Simulation summary

HSE06 on r2SCAN geometries gives a Ga atom (bonded to 4 O; 3.30 Å from the defect) at an O vacancy (charge +2; the missing O was bonded to 3 In and 1 Ga; nearest metals In at 2.1 Å, Ga at 2.3 Å, In at 2.5 Å, In at 3.0 Å and Ga at 3.3 Å) in non-crystalline InGaZnO4 (remark: such values missed their lab check; a learned potential made the glass; includes a lasting rearrangement of the glass) a ⁷¹Ga quadrupole coupling C_Q (eQV_zz/h) of 25.1 MHz.
r2SCAN meta-GGA gives a Ga atom (neighbours O at 1.81, 1.84, 1.93 and 2.14 Å; H at 1.72 Å; nearest metal Ga at 2.78 Å; 1.72 Å from the defect) at an O vacancy holding one H (charge +1; as H on metal; the missing O was bonded to 4 Ga; nearest metals Ga at 1.8 Å, Ga at 2.0 Å, Ga at 2.2 Å, Ga at 2.2 Å and Ga at 3.3 Å) in a-InGaO (In:Ga = 1:2) (remark: such values missed their lab check; a learned potential made the glass) a ⁷¹Ga quadrupole coupling C_Q (eQV_zz/h) of -25.8 MHz and an EFG asymmetry parameter η of 0.51.